{"compound": "α-quartz GeO2", "space_group": "P3121", "system": "interstitial H next to interstitial H, in its lowest form at each charge", "method": "HSE06 hybrid DFT", "remark": "the pair may not be bound; not checked against measurements", "(+2/0) CTL above the VBM [eV]": 3.54, "d(ET − EV)/dp, +2/0 level [meV/GPa]": 59, "d(EC − ET)/dp, +2/0 level [meV/GPa]": -3}
{"compound": "Hf0.5Zr0.5O2:Si (6.25 cat%) in the monoclinic P21/c phase", "system": "epitaxial constraint: polar phase (001), biaxial strain -1%, orientation of lowest energy for this phase, 1 SQS, Hf15Zr15Si2O64", "method": "DFT (PBEsol)", "remark": "not checked against measurements; the monoclinic phase is strongly distorted", "orientationally averaged static dielectric constant, clamped cell": 19.6, "static εzz at fixed strain, z along the film normal, the long axis along z and the twofold axis normal to z": 17.7, "mean high-frequency relative permittivity": 5.03, "minimum principal value of the static relative permittivity tensor at fixed strain": 17.2, "intermediate principal low-frequency dielectric constant at constant strain, ionic plus electronic": 18.5, "highest principal static relative permittivity at constant strain": 23.1}
{"compound": "SiH2N(CH3)2/IrSi(011), Si-terminated, axes b < a < c", "method": "rev-vdW-DF2", "remark": "this method missed its lab check; some starts fell apart, so it may be short-lived", "formation energy relative to CH4(g), NH3(g), SiH4(g) and H2(g) [eV]": -1.03}
{"compound": "baddeleyite-type hafnia", "system": "Sn–Si complex (Sn_Hf–Si_Hf), charge -2, atom: O with 1 Si at 1.66 Å, 1 Hf at 2.10 Å and 1 Sn at 2.42 Å, 1.7 Å from the defect", "method": "PBEsol ΔSCF on r2SCAN geometries", "remark": "such values missed their lab check", "O 1s XPS chemical shift vs. the equivalent site in the defect-free crystal [eV]": -0.04, "O 1s core-level shift with respect to the site-averaged pristine bulk value [eV]": -0.27}
{"compound": "germanium-doped InP (F-43m) with a dopant concentration of 7.3×10²⁰ atoms/cm³ (3.7% of the indium replaced)", "system": "periodically repeated neutral impurity, at the pure host's r2SCAN+rVV10 lattice constants, SOC not included", "method": "HSE06 on r2SCAN geometries", "remark": "not checked against measurements", "EF − E_CBM of the pure host at equal electron concentration with a homogeneous compensating background charge [eV]": 1.020}
{"compound": "the reaction CH3CHCH* → CH3CHC* + H* on Al-terminated Al3Ti(110)", "method": "RPBE//rev-vdW-DF2", "ETS − EIS, with the adsorbed reactant as initial state [eV]": 0.46}
{"compound": "GaP (gallium(III) phosphide)", "space_group": "F-43m", "system": "CTB on (111), rotation-type twin, equibiaxial in-plane tensile strain of 2%, twin-to-twin separation 34 Å", "method": "HSE06 on r2SCAN geometries", "remark": "not checked against measurements; a shift away from the gap comes only from the repetition", "calculated narrowing of the energy gap Eg [eV]": 0.056, "valence band maximum relative to that of the perfect crystal [eV]": -0.005, "ΔEc relative to the perfect crystal (positive = higher in energy) [eV]": -0.062}
{"compound": "silanol-terminated SiO2(101) in the α-cristobalite structure, αOH = 4.9 OH/nm² (single silanols only)", "system": "reaction O-Ru(EtCp)* + O3 → O-Ru(EtCpO3)* (oxidant's insertion; following O-H* + Ru(EtCp)(dmpd) → O-Ru(EtCp)* + Hdmpd; the grafted Ru is bonded to one O and one OH of the surface; dmpd = 2,4-dimethylpentadienyl), cell cross-section 1.63 nm² parallel to the surface", "method": "r2SCAN+rVV10", "remark": "not checked against measurements; its electronic state is in doubt; the surface has already gained unpaired spins", "energy of adsorption before reaction, with negative values for bound states [eV]": -1.29}